Calculated properties

formula & system & theory & remark & net s spin on the atom (in its PAW sphere) [electrons] & net p spin on the atom (in its PAW sphere) [electrons] \\
\hline
non-crystalline InGaZnO$_{4}$ & O atom (neighbours In at 2.04 Å (which has 4 O), In at 2.06 Å (5 O), In at 2.24 Å (6 O); 3.23 Å from the defect) at an O vacancy (charge +1; the missing O was bonded to 3 In and 1 Zn; nearest metals Zn at 1.8 Å, In at 2.0 Å, In at 2.3 Å, In at 2.5 Å and Ga at 3.6 Å) & HSE06 on r²SCAN geometries & a learned potential made the glass; this form is never the stable one in HSE06 & 0.005 & 0.058 \\